Calculated properties

compound	space group	case	functional	calculated band gap [eV]
PbSi₅C₆	#156	(10-10) in-plane biaxial strain of +0.8%	PBE	0.16